We ran transition-state theory on rev-vdW-DF2//r²SCAN+rVV10 on the reaction CF3COOH → O2CCF3* + H* on bare Ru(0001) (1.01 nm² cell, gas at 10 Pa) (remark: this method missed its lab check on sticking probabilities) and found that its Arrhenius activation energy of the reaction from the adsorbed state (250 °C) is 0.38 eV, its log10 of the rate constant of the reaction from the adsorbed state in s⁻¹ (250 °C) is 10.6, its log10 of the reverse rate constant in s⁻¹ (250 °C) is 1.2 and its log10 of the reaction probability per collision (250 °C) is 0.0.
We ran transition-state theory on rev-vdW-DF2//r²SCAN+rVV10 on the reaction HfCp(NMe2)3 → C11H22HfN3* + H* (by C-H scission; HfCp(NMe2)3 = (cyclopentadienyl)tris(dimethylamido)hafnium) at a full inhibitor layer of pyridine (bound by pyridine → C5H4N* + ½ H2; 4.7 per nm²), less one molecule per cell, on clean W(110) (cell footprint 1.48 nm², gas pressure set to 10 Pa) (remark: not checked against measurements; the inhibitors move aside, over an unknown barrier; with estimated vibrations) and found that its Arrhenius activation energy of the reaction from the adsorbed state (250 °C) is 1.25 eV, its log10 of the rate constant of the reaction from the adsorbed state in s⁻¹ (250 °C) is -3.8 and its log10 of the reaction probability per collision (250 °C) is -14.8.
We ran transition-state theory on rev-vdW-DF2//r²SCAN+rVV10 on the reaction AlMe2(OiPr) → AlMe(OiPr)* + Me* (AlMe2(OiPr) = isopropoxodimethylaluminium) at a full inhibitor layer of acetylacetone (enol) (bound by Hacac → C5H7O2* + ½ H2; 2.7 per nm²), less one molecule per cell, on clean Cu(111) (cell footprint 1.48 nm², gas pressure set to 10 Pa) (remark: not checked against measurements; a lower path may exist; from a constrained structure, not a true saddle; the inhibitors move aside, over an unknown barrier; with estimated vibrations) and found that its Arrhenius activation energy of the reaction from the adsorbed state (250 °C) is 0.94 eV, its log10 of the rate constant of the reaction from the adsorbed state in s⁻¹ (250 °C) is 4.0, its log10 of the reverse rate constant in s⁻¹ (250 °C) is 10.7 and its log10 of the forward rate per site in s⁻¹, ignoring the reverse reaction (250 °C) is 3.6.
We ran transition-state theory on HSE06-D3(BJ)//r²SCAN+rVV10 on the reaction O-H* + HfCl4 → O-HfCl3* + HCl on β-Si$_3$N$_4$(0001) surface with OH and NH densities of 6.0 and 6.0 nm⁻², respectively (cell footprint 1.50 nm², gas pressure set to 10 Pa) (remark: r2SCAN+rVV10 missed its lab check on sticking probabilities; a lower path may exist; includes a surface proton's move; the slab has a lower form) and found that its Arrhenius activation energy of the reaction from the adsorbed state (250 °C) is 1.63 eV and its log10 of the rate constant of the reaction from the adsorbed state in s⁻¹ (250 °C) is -3.4.